First-principles data

Formula	Symmetry	experimental value	Theory	Result
monoclinic Sc2W2Si2C	C2/m	-	r2SCAN	formation energy -0.5 eV/atom
monoclinic Ca8RuAg2	Cm	-	r2SCAN	ruthenium electric field gradient (V_zz) -2.54 ×10²¹ V/m²; Ru quadrupolar asymmetry parameter η_Q 0.36; magnitude of e²qQ/h at the Ru site 28.2 MHz; highest nuclear quadrupole resonance frequency of ruthenium 8.26 MHz; silver electric field gradient (V_zz) -5.68 ×10²¹ V/m²; Ag quadrupolar asymmetry parameter η_Q 0.91
C22H28F2O9	C2	-	r2SCAN+rVV10	ΔE_hull 217 meV atom⁻¹; cohesive energy per atom 4.72 eV/atom; D_calc 1.45 g/cc
tetragonal Ba2PdCu3Ge4	P-4m2	-	r2SCAN	σ_abs/V for a small spherical nanoparticle in water at λ = 400–700 nm 26 μm²/μm³; σ_abs/V for a small spherical nanoparticle in water at λ = 700–1350 nm 5.7 μm²/μm³
tetragonal YNi4In6	I-42m	-	r2SCAN	spectral reflectance R(λ) at 450 nm 56 %; spectral reflectance R(λ) at 550 nm 60 %; spectral reflectance R(λ) at 633 nm 56 %; spectral reflectance R(λ) at 650 nm 56 %
tetragonal Cu2CrTe4	I-42m	-	r2SCAN+rVV10	DOS at the Fermi level (SOC included) 0.40 per eV per atom
tetragonal NiPd4Ag	P4/mmm	-	r2SCAN	σ_abs/V for a small spherical nanoparticle in water at λ = 400–700 nm 18 μm²/μm³; σ_abs/V for a small spherical nanoparticle in water at λ = 700–1350 nm 3.5 μm²/μm³
orthorhombic HSO3F	P2_12_12_1	-	r2SCAN+rVV10	elastic stiffness constant C11 25.1 GPa; elastic stiffness constant C12 5.8 GPa; elastic stiffness constant C13 4.5 GPa; elastic stiffness constant C22 17.4 GPa; elastic stiffness constant C23 9.3 GPa; elastic stiffness constant C33 59.9 GPa
monoclinic CaRuSi2	P2_1/m	-	r2SCAN	ε_2^inter(0.5 eV) 38; ε_2^inter(0.75 eV) 26; ε_2^inter(1 eV) 18; ε_2^inter(1.25 eV) 14; ε_2^inter(1.5 eV) 12; ε_2^inter(2 eV) 12
La2(CN2)3	R-3c	La2(CN2)3 (phase not stated): formation enthalpy = -229 kcal/mol (298 K)	r2SCAN	formation energy -0.9 eV/atom
LaYAlGe	Amm2	-	r2SCAN	ε_2^inter(0.5 eV) 26; ε_2^inter(0.75 eV) 19; ε_2^inter(1 eV) 19; ε_2^inter(1.25 eV) 17; ε_2^inter(1.5 eV) 14; ε_2^inter(2 eV) 15
orthorhombic AgAuSnSe4	Imma	-	r2SCAN+rVV10	mean Bader charge on silver atoms 0.32 e; mean Bader charge on gold atoms 0.22 e; mean Bader charge on tin atoms 1.34 e; mean Bader charge on selenium atoms -0.47 e
cubic MgHfCoPt	F-43m	-	r2SCAN	maximum spin moment within an atomic sphere 1.55 Bohr magnetons
InTaO4	I41md	-	r2SCAN	conduction-band density-of-states effective mass 0.83 m₀; 300 K effective density of conduction-band states N_C 1.9e+19 per cm³; splitting between the lowest and second-lowest conduction bands 0.62 eV; effective mass of holes 2.2 m₀; m*_DOS,h 2.1 m₀; effective density of states at the valence band edge at 300 K 7.9e+19 per cm³
tetragonal FeCo2Ir	P4/mmm	-	r2SCAN	magnetization 1.83 T; spin polarization at the Fermi level -31 %
Sr2BiF8	Immm	-	r2SCAN	Bi–F nearest-neighbor distance 2.16 Å; Sr–F nearest-neighbor distance 2.49 Å
Na5B2P3O13	P21	density = 2.68 g/cm³	r2SCAN	ΔE_hull 0.0 meV atom⁻¹; cohesive energy per atom 5.30 eV/atom; D_calc 2.71 g/cc
Y2AlF9	P-3m1	-	HSE06	calculated E_gap 9.4 eV
KPmO2	R-3m	-	r2SCAN shifted to the HSE06 gap	refractive index n (λ → ∞) 1.83; high-frequency dielectric constant 3.36; n(589 nm) 1.86; double refraction at long wavelengths 0.088; refractive-index anisotropy at 589 nm 0.096; Abbe number 38
Cd3In2Se6	R3	-	r2SCAN+rVV10	Cd–Se nearest-neighbor distance 2.56 Å; In–Se nearest-neighbor distance 2.61 Å
monoclinic Ag2AuGa2	C2/c	-	r2SCAN	formation energy 0.0 eV/atom
monoclinic Ca3Al2	C2/c	-	r2SCAN	elastic stiffness constant C46 2.5 GPa
tetragonal CaRhAuGa2	P4/nmm	-	r2SCAN	DOS at the Fermi level (SOC included) 0.46 per eV per atom
rhombohedral NaCe3Br8	R-3m	-	r2SCAN+U	local magnetic moment on Ce 1.38 Bohr magnetons